Simulation summary

HSE06 + transition-state theory with a kT/h prefactor gives a near-interface Si dangling bond with three Si back-bonds at SiO$_{2}$/Si(001) in model 3 (0.8 Å into the Si from interface 2, total charge 0, reaction: Si• + NH3 → Si-NH2 + H) (remark: one path at one site in one model; the bonds that change differ from those named; the released atom ends up bonded, not free; the products have a lower arrangement; not checked against measurements) a base-10 logarithm of the reverse rate constant (s⁻¹) including zero-point energy at 125 °C of 4.9 and a base-10 logarithm of the reverse rate constant (s⁻¹) including zero-point energy at 400 °C of 8.4.